According to HSE12, BrSbTe (space group #156) has an electron effective mass of 0.19 electron masses.

At the r2SCAN level, CdHgTe4Zn2 (space group #8) shows an electron effective mass of 0.08 electron masses.

According to rev-vdW-DF2, HfS4Se2SnTi (space group #8) (remark: doubtful: the gap is so narrow that the bands may be inverted) has an electron effective mass of 0.74 electron masses.

At the r2SCAN+rVV10 level, NiO3Sr (space group #186) shows an electron effective mass of 1.42 electron masses.

According to r2SCAN+rVV10, I6In2Zr (space group #148) has an electron effective mass of 1.47 electron masses.

At the rev-vdW-DF2 level, Cs2TlH3F6 (space group C2/m) (remark: doubtful) shows an electron effective mass of 2.99 electron masses.

According to r2SCAN+SOC, STe2Zn3 (space group #44) has an electron effective mass of 0.14 electron masses.

At the PBEsol+D3 level, SnO2 (space group P-3m1) shows an electron effective mass of 0.27 electron masses. In experiments on SnO2 (P42/mnm), the electron mass is 0.3 m_e (density-of-states).